r2SCAN+rVV10 predicts that C4H12F10N2Th2 (P21/c) has a ∂Eg/∂p of -6.7 meV/GPa, a calculated hydrostatic deformation potential of the gap (dE_g/dlnV) of 0.37 eV, a calculated direct-gap volume deformation potential aV of 0.30 eV and a modulus of hydrostatic compression of 54.8 GPa.

r²SCAN gives Y2IrPd (P4/mmm) a N(EF) of 0.43 per eV per atom.